Calculated properties

At the r2SCAN+rVV10 level, the etch step (*O)2SiF2 + HF(g) → (*O)SiF3 + *OH (HF breaking the Si-O back bond, with a neighbouring group of the surface as the proton's relay; once the site has reacted with 1 HF) on α-SiO2 (quartz) (10-10) with 7.6 vicinal Si–OH per nm² (in-plane cell area of 1.31 nm²) (remark: charges from the smooth valence density) shows a Bader charge of the reacting Si atom at the transition state of 3.29 e and a Bader charge of the reacting F atom at the transition state of -0.84 e.